According to BEEF-vdW, the Rh-Co-Ni compound Rh4Co5Ni [P-6m2] (ε_[11-20] = +3%, uniaxial) has a density of states within about 0.2 eV of the Fermi level of 1.287 states/eV per atom, a spin polarisation near the Fermi level of -13.75 % and a largest spin moment on one atom of 1.791 μB.
At the LDA (VWN) level, A15 GeNb3 shows a density of states within about 0.2 eV of the Fermi level of 1.453 states/eV per atom.
According to rMS-RPBEl, lanthanum vanadium boride (La2V2B3) [C2/m] has a density of states within about 0.2 eV of the Fermi level of 0.530 states/eV per atom.
According to r²SCAN+rVV10, the Al-Ta-Ni compound AlTaNi2 [P4/mmm] has a density of states within about 0.2 eV of the Fermi level of 0.630 states/eV per atom and a mean Fermi velocity of 5.091 10⁵ m/s.
At the PBEsol level, the V-Mo compound V7Mo [P4/mmm] shows a density of states within about 0.2 eV of the Fermi level of 1.583 states/eV per atom.
At the optB86b-vdW level, palladium lead phosphide (PdPb3P4) [I-42m] shows a density of states within about 0.2 eV of the Fermi level of 0.268 states/eV per atom.
At the HSE06 level, vanadium iridium nitride (V3IrN) [Pm-3m] shows a density of states within about 0.2 eV of the Fermi level of 0.474 states/eV per atom.
According to WC, ScP [P-6m2] has a density of states within about 0.2 eV of the Fermi level of 0.149 states/eV per atom.
According to r2SCAN, the Zr-Pt compound ZrPt8 [I4/mmm] has a density of states within about 0.2 eV of the Fermi level of 0.891 states/eV per atom.
According to vdW-DF-C09, the Ti-In compound Ti5In4 [I4/mmm] (shear strain of +4.5% between the [100] and [001] directions) has a density of states within about 0.2 eV of the Fermi level of 0.781 states/eV per atom.
According to LDA, the Zr-Ag-Sn compound ZrAgSn [P-62m] (using the ZrAgAl cell parameters) has a density of states within about 0.2 eV of the Fermi level of 0.725 states/eV per atom.
At the SG4 level, Mo3Pt5 [Pmm2] (+3.6% uniaxial strain along [100], other dimensions held) shows a density of states within about 0.2 eV of the Fermi level of 0.865 states/eV per atom.
At the PBEsol level, the Mo-Cr-Pt compound MoCrPt6 [P4/mmm] ((100)-plane biaxial strain: +3%, cell clamped out of plane) shows a density of states within about 0.2 eV of the Fermi level of 0.943 states/eV per atom, a spin polarisation near the Fermi level of 46.76 %, a largest spin moment on one atom of 3.234 μB, an energy relative to the unstrained cell of 44.00 meV/atom and a mean in-plane stress, positive in tension of 14.82 GPa.
At the OFR2 level, the Sc-Os-Ni compound Sc2OsNi [P4/mmm] (remark: doubtful) shows a density of states within about 0.2 eV of the Fermi level of 0.358 states/eV per atom.
At the r2SCAN level, AgBi [Cmcm] (on the lattice of AgSn) shows a density of states within about 0.2 eV of the Fermi level of 0.373 states/eV per atom and a mean Fermi velocity of 10.78 10⁵ m/s.
According to PBEsol, the Pd-Co-Al compound Pd6CoAl2 [Fmmm] ((001)-plane biaxial strain: +2%, cell clamped out of plane) has a density of states within about 0.2 eV of the Fermi level of 0.831 states/eV per atom, a spin polarisation near the Fermi level of -59.85 %, a largest spin moment on one atom of 1.799 μB and a mean in-plane stress, positive in tension of 7.055 GPa.